DFT results

diamond cubic Si, nitrogen at a substitutional site complexed with tin at a substitutional site, charge 0, spin 1/2, about C3v symmetry, nucleus: Si with 4 Si at 2.35 to 2.37 Å, 7.63 Å from the atom with the most spin, mean of 3 alike / DD-PBE0 on HSE06 geometries / N↑ − N↓ in the atom's Voronoi cell 0.006 electrons